{"compound": "NaLiSiH6", "space_group": "F-43m", "method": "PBE+D3(BJ)", "computed direct gap E_g,dir [eV]": 2.041}